| crystal | symmetry | method | result | measured |
|---|---|---|---|---|
| Hf2RuSb2 | P-4m2, tetragonal | DFT (r2SCAN) | density ρ 10.21 g/cc; energy relative to the most stable decomposition products 103 meV atom⁻¹; crystal binding energy relative to isolated atoms 5.37 eV/atom; D(EF) 0.17 per eV per atom | - |
| MgHfZr2N4 | P4/mmm | DFT (r2SCAN) | density ρ 7.93 g/cc; energy relative to the most stable decomposition products 3 meV atom⁻¹; crystal binding energy relative to isolated atoms 6.64 eV/atom; D(EF) 0.15 per eV per atom | - |
| Ba5NiPd3Zn | Cmc21, orthorhombic | DFT (r2SCAN) | density ρ 5.94 g/cc; energy relative to the most stable decomposition products 67 meV atom⁻¹; crystal binding energy relative to isolated atoms 3.23 eV/atom; D(EF) 0.58 per eV per atom | - |
| Rb6Al3H4F11 | P4/mmm, tetragonal | DFT (r2SCAN) | density ρ 3.11 g/cc; energy relative to the most stable decomposition products 16 meV atom⁻¹; crystal binding energy relative to isolated atoms 4.08 eV/atom | - |
| B4AsP3 | P63mc | r2SCAN+rVV10 | density ρ 3.62 g/cc; energy relative to the most stable decomposition products 22 meV atom⁻¹; crystal binding energy relative to isolated atoms 5.24 eV/atom | - |
| RhBi4 | Im-3m, cubic | DFT (r2SCAN) | density ρ 10.50 g/cc; energy relative to the most stable decomposition products 318 meV atom⁻¹; crystal binding energy relative to isolated atoms 2.74 eV/atom; D(EF) 0.69 per eV per atom | RhBi4 (α, Ia-3d): density 11.24 g/cm³ (pycnometric) |
| TiTaCo3Ga | P3m1, trigonal | DFT (r2SCAN) | density ρ 10.06 g/cc; energy relative to the most stable decomposition products 18 meV atom⁻¹; crystal binding energy relative to isolated atoms 5.33 eV/atom; D(EF) 0.24 per eV per atom | - |
| Sr2Nb2O5N | P4/nbm, tetragonal | DFT (r2SCAN) | density ρ 5.79 g/cc; energy relative to the most stable decomposition products 5 meV atom⁻¹; crystal binding energy relative to isolated atoms 6.39 eV/atom; D(EF) 0.21 per eV per atom | - |
| fluorite-type CoSi2 | Fm-3m, cubic | DFT (r2SCAN) | density ρ 5.09 g/cc; energy relative to the most stable decomposition products -82 meV atom⁻¹; crystal binding energy relative to isolated atoms 5.09 eV/atom; D(EF) 0.32 per eV per atom | density 4.92 g/cm³ (CaF2 type), cohesive energy 341.1 kcal/mol, or 4.931 eV per atom (latent heat of sublimation) |
| AgGaTe2 | I-42d, tetragonal | r2SCAN+rVV10 | density ρ 5.94 g/cc; energy relative to the most stable decomposition products -27 meV atom⁻¹; crystal binding energy relative to isolated atoms 3.09 eV/atom | density 6.05 g/cm³ (chalcopyrite, X-ray), cohesive energy 2.81 eV per atom (heat of atomization) |
| YAlF6 | R-3 | DFT (r2SCAN) | density ρ 3.28 g/cc; crystal binding energy relative to isolated atoms 5.76 eV/atom | - |
| Sc11ThN12 | C2/m, monoclinic | DFT (r2SCAN) | density ρ 5.17 g/cc; energy relative to the most stable decomposition products 54 meV atom⁻¹; crystal binding energy relative to isolated atoms 6.58 eV/atom; D(EF) 0.09 per eV per atom | - |
| rhombohedral perovskite BiAlO3 | - | DFT (r2SCAN) | density ρ 8.47 g/cc; energy relative to the most stable decomposition products 53 meV atom⁻¹; crystal binding energy relative to isolated atoms 5.14 eV/atom | density 8.201 g/cm³ (perovskite, from unit-cell volume) |
| Ca3InTe4 | Pm-3m | DFT (r2SCAN) | density ρ 4.81 g/cc; energy relative to the most stable decomposition products 47 meV atom⁻¹; crystal binding energy relative to isolated atoms 3.73 eV/atom; D(EF) 0.17 per eV per atom | - |
| Bi2MoO5Cl2 | C2/m | r2SCAN+rVV10 | density ρ 6.55 g/cc; energy relative to the most stable decomposition products 72 meV atom⁻¹; crystal binding energy relative to isolated atoms 4.46 eV/atom | - |
| UZr2C3 | C2/m, monoclinic | DFT (r2SCAN) | density ρ 9.14 g/cc; energy relative to the most stable decomposition products 3 meV atom⁻¹; crystal binding energy relative to isolated atoms 7.38 eV/atom; D(EF) 0.51 per eV per atom | - |
| Ta4BeSi3As4 | P-42m, tetragonal | DFT (r2SCAN) | density ρ 9.80 g/cc; energy relative to the most stable decomposition products 40 meV atom⁻¹; crystal binding energy relative to isolated atoms 5.56 eV/atom; D(EF) 0.27 per eV per atom | - |
| La3NdO6 | Ia-3, cubic | DFT (r2SCAN) | density ρ 6.01 g/cc; energy relative to the most stable decomposition products 8 meV atom⁻¹ | - |
| BeTi16V7O40 | P1 | r2SCAN+U | density ρ 4.32 g/cc; energy relative to the most stable decomposition products 31 meV atom⁻¹ | - |
| Li3NiFeSc3O8 | R-3m | r2SCAN+U | density ρ 4.16 g/cc; energy relative to the most stable decomposition products 58 meV atom⁻¹ | - |
| Mg8Hg7TcTe16 | R3m, rhombohedral | r2SCAN+rVV10 | density ρ 5.72 g/cc; energy relative to the most stable decomposition products 82 meV atom⁻¹; crystal binding energy relative to isolated atoms 2.60 eV/atom | - |
| CsSr5N10 | P4/mmm, tetragonal | r2SCAN+rVV10 | density ρ 4.18 g/cc; energy relative to the most stable decomposition products 45 meV atom⁻¹; crystal binding energy relative to isolated atoms 4.29 eV/atom; D(EF) 0.18 per eV per atom | - |
| Pr(SeH)Se | P63/m, hexagonal | DFT (r2SCAN) | density ρ 5.55 g/cc; energy relative to the most stable decomposition products 54 meV atom⁻¹ | - |
| LiTaO2 | P63/mmc, hexagonal | DFT (r2SCAN) | density ρ 9.42 g/cc; energy relative to the most stable decomposition products 56 meV atom⁻¹; crystal binding energy relative to isolated atoms 6.33 eV/atom | - |